1. N vacancy with added 2 H near the interface of pseudomorphic Al0.25Ga0.75N on GaN(0001), 1.0 Å into the Al0.25Ga0.75N from interface 1, the Ga face, (0001), of GaN against Al0.25Ga0.75N: HSE (remark: one site in one model; not checked against measurements) binding energy (positive if bound) relative to 2 separate atoms of interstitial H 5.0 Å into the Al0.25Ga0.75N (Fermi level at the VBM of GaN) -0.76 eV, binding energy (positive if bound) relative to 2 separate atoms of interstitial H 5.0 Å into the Al0.25Ga0.75N (Fermi level at mid-gap of GaN) 1.37 eV, binding energy (positive if bound) relative to 2 separate atoms of interstitial H 5.0 Å into the Al0.25Ga0.75N (Fermi level at the CBM of GaN) 2.96 eV
2. Ru (P63/mmc), randomly placed Zr atoms on Ru sites, 6.2 per 100 lattice sites: GGA-PBEsol density of states at the Fermi level 0.83 states/(eV atom)
3. amorphous In-Ga-Zn-O (In:Ga:Zn = 1:3:2), Zn atom (bonded to 4 O at 1.97 to 2.04 Å), defect-free, quenched sample 6: HSE06 on r2SCAN geometries (remark: such values missed their lab check; a learned potential made the glass) nuclear quadrupole coupling constant C_Q of ⁶⁷Zn 28.0 MHz
4. InP (indium phosphide), tin substitutional on indium adjacent to a phosphorus-on-indium antisite defect, charge +1: r²SCAN average Bader charge of 2 P atoms 4.0 Å from the defect center -0.82 e, average Bader charge of 2 In atoms 4.7 Å from the defect center 0.83 e, Bader charge of one In atom 5.2 Å from the defect center 0.84 e, Bader charge of one P atom 5.3 Å from the defect center -0.81 e, Bader charge of one P atom 5.5 Å from the defect center -0.82 e, average Bader charge of 2 P atoms 5.8 Å from the defect center -0.81 e
5. decomposition of surface-bound Ni(CH₂CHCH₂)₂ to surface-bound Ni(CH₂CHCH₂)(CH₂CHCH) and H on Si-terminated NiSi₂(111) bearing an H precoverage of 7.8 per nm², 1.15 nm² cell: harmonic transition-state theory on RPBE//rev-vdW-DF2 (remark: the layer rearranges into a higher form than its reference, and a lower one may exist; the barrier may be too high, as the path starts above the reactants' lowest state; may be too fast, as any rise to the separated fragments isn't counted) log10 of the forward rate constant in s⁻¹ at 200 °C -5.0, log10 of the forward rate constant in s⁻¹ at 300 °C -1.9, log10 of the forward rate constant in s⁻¹ at 400 °C 0.3
6. 4H-silicon carbide (P6₃mc, hexagonal), titanium substitutional on silicon adjacent to a beryllium substitutional on silicon, in its lowest form at each charge: HSE (remark: the spin is unsure; not checked against measurements) change in defect formation energy at -1.5% volumetric strain under hydrostatic deformation, charge state 0 85 meV, change in defect formation energy at +1.5% volumetric strain under hydrostatic deformation, charge state 0 -91 meV, change in defect formation energy at -2% biaxial strain in the (001) plane for charge state 0 217 meV, change in defect formation energy at +2% biaxial strain in the (001) plane for charge state 0 -366 meV, change in defect formation energy at -1% strain under uniaxial stress along [100] for charge state 0, most favorable orientation 26 meV, change in defect formation energy at +1% strain under uniaxial stress along [100] for charge state 0, most favorable orientation -82 meV
7. cubic boron nitride, sulfur substitutional on nitrogen adjacent to a magnesium substitutional on boron, charge 0: r²SCAN average Bader charge of 3 N atoms 2.1 Å from the defect center -2.22 e, average Bader charge of 3 B atoms 2.4 Å from the defect center 2.12 e, average Bader charge of 2 B atoms 2.7 Å from the defect center 2.21 e, average Bader charge of 2 N atoms 2.9 Å from the defect center -2.19 e, average Bader charge of 3 B atoms 3.0 Å from the defect center 2.17 e, average Bader charge of 3 N atoms 3.4 Å from the defect center -2.18 e
8. layered hexagonal Al₀.₇₅Sc₀.₂₅N co-doped with 8.33 cat% Mg and 8.33 cat% Ti, held flat, stress-free, one quasi-random Al28Sc12Ti4Mg4N48 cell: r²SCAN (remark: not checked against measurements) cell parameter a 3.434 Å, cell length c 4.287 Å